Within ωB97X-D3(BJ), gaseous ScCp2Br (name: bromobis(cyclopentadienyl)scandium) is found to have a shortest centre–ligand Sc–C bond distance of 2.434 Å, a longest centre–ligand distance r$_{max}$(Sc–C) of 2.455 Å, a distance between Sc and Br of 2.522 Å, a narrowest Br-Sc-Cp angle of 112 degrees, a θ$_{max}$(Br–Sc–Cp) of 113 degrees and a ∠Cp–Sc–Cp of 136 degrees.